First-principles data

ZrSn2O6 (space group Pmn21, No. 31) was studied in r2SCAN, where its mass density equals 6.34 g/cm^3, its energy above the convex hull of competing phases equals 24 meV atom⁻¹ and its cohesive energy equals 5.72 eV atom⁻¹. Within r²SCAN+rVV10, TbCo3B2 (space group P6/mmm) is found to have a mass density of 9.27 g/cm^3, an energy above the convex hull of competing phases of 18 meV atom⁻¹ and a DOS at the Fermi level of 0.32 per eV per atom. Al2TaO4N (space group Pnma, No. 62) was studied in r2SCAN, where its mass density equals 6.05 g/cm^3, its energy above the convex hull of competing phases equals 91 meV atom⁻¹ and its cohesive energy equals 6.71 eV atom⁻¹. Within r2SCAN, Mg4InAsSe4 (space group R3m, No. 160) is found to have a mass density of 3.72 g/cm^3, an energy above the convex hull of competing phases of 28 meV atom⁻¹ and a cohesive energy of 3.45 eV atom⁻¹.